| Crystal | System | Method | Remark | Result |
|---|---|---|---|---|
| neutral He atom interacting with a neutral Hg atom in vacuum | lowest electronic state found, relative to the separate atoms | scalar-relativistic r²SCAN | not checked against measurements | interaction energy (0.8 Å apart) 59.96 eV; interaction energy (0.9 Å apart) 38.83 eV; interaction energy (1 Å apart) 25.66 eV; interaction energy (1.1 Å apart) 17.26 eV; interaction energy (1.2 Å apart) 11.82 eV; interaction energy (1.3 Å apart) 8.241 eV |
| (0001)-oriented hexagonal La2O3 with a hydroxyl-terminated surface carrying 10.0 OH sites per nm² | butanethiol adsorbed, 1.20 nm² cell, gas at 10 Pa | transition-state theory on optB88-vdW//r²SCAN+rVV10 | not checked against measurements; includes a rearrangement of the surface; the slab has a lower form; the surface has many forms, and lower ones may exist | log10 of the equilibrium fractional coverage by the intact molecule, ignoring reactions (250 °C) -5.7 |
| amorphous SiO2 film surface with an areal OH density of 4.1/nm² | bis(ethylbenzene)molybdenum adsorbed on a full inhibitor layer of trimethoxy(propyl)silane (bound by Si(nPr)(OMe)3 + H* → SiC5H13O2* + CH4O; 2.8 per nm²), less one molecule per cell,, 1.45 nm² cell | transition-state theory on rev-vdW-DF2//r²SCAN+rVV10 | not checked against measurements; one patch of a glass that a learned potential made; the slab has a lower form; with estimated vibrations | Arrhenius activation energy of molecular desorption (250 °C) 0.71 eV; log10 of the rate constant of molecular desorption in s⁻¹ (150 °C) 10.0; log10 of the rate constant of molecular desorption in s⁻¹ (250 °C) 11.6; log10 of the rate constant of molecular desorption in s⁻¹ (350 °C) 12.7 |
| a-In–Ga–Zn–O with cation ratio In:Ga:Zn = 1:4:1 | O atom (bonded to 3 Ga and 1 Zn; 2.79 Å from the defect) at interstitial H (charge +1; as a hydroxyl; nearest metals Ga at 2.3 Å, Zn at 2.5 Å, Ga at 2.5 Å, Ga at 2.5 Å and Zn at 2.8 Å) | LAK on r²SCAN geometries | such values missed their lab check; a learned potential made the glass | quadrupole coupling C_Q of ¹⁷O 2.53 MHz |
| removal of one chlorine atom from an isolated IrFCl molecule to leave IrF | - | ωB97M-V//ωB97X-D3(BJ) | not checked against measurements; includes a large, rough spin-orbit shift | bond dissociation energy at 0 K 4.06 eV |
| AlN in the flat-layer P6_3/mmc-type hexagonal structure (planarity imposed), 33.3% of cation sites occupied by In | clamped to the wurtzite phase's (0001) plane at +3% biaxial strain, one quasi-random Al32In16N48 cell | r²SCAN+rVV10 | - | volume per cation site 22.46 Å³; c/a ratio 1.393; mean in-plane stress (positive if tensile) -10.3 GPa |
| a 4-atom Co cluster on bare monoclinic HfO2(-111) | lowest form found, unreacted with the surface | rev-vdW-DF2 | the same calculation in r2SCAN+rVV10 missed its lab check | energy per atom relative to the bulk metal 1.91 eV; binding energy per atom against free atoms (positive if bound) 3.26 eV; energy to split into adsorbed clusters of 2 and 2 atoms 2.22 eV |
| bare NiAl(110) | Cl atom (bonded to W) of intact adsorbed WCl5, coverage 1.08 per nm² | r²SCAN on r²SCAN+rVV10 geometries | a charge-transfer final state, so the main line may lie higher; may include a change of magnetic state | Bader charge of Cl (with the core hole, counting its charge) 0.02 e; adsorbate's gain of Bader electrons with the core hole (which overstates the charge transfer) 0.86 |